Simulation summary

| compound | space group | case | theory | result |
|---|---|---|---|---|
| Ba4Ni4SiGe7 | Cm | - | r2SCAN meta-GGA | formation energy -0.45 eV/atom |
| Ca2Zn7Al | P-4m2 | La substituting for Ca, sublattice concentration 1/8 | HISS | DOS within ~0.4 eV of EF 0.357 states/eV per atom |